DFT results

[r2SCAN] monoclinic Mg2LiInSe4 (magnesium lithium indium selenide) (#8) (remark: without LO-TO splitting): ω_max(Γ) = 365 cm-1
[optB86b-vdW] cubic Sc4NO3 (#221): ΔE_f = -2.98 eV per atom
[PBEsol] monoclinic Ag2Al2STeSe2 (#5) (remark: doubtful): orientationally averaged electronic relative permittivity ε_r,∞ = 7.574, isotropically averaged refractive index n(λ → ∞) = 2.752
[vdW-DF3-opt2] rhombohedral Zn6SeTe5 (#146): m_h* (harmonic average over directions) = 0.212 m₀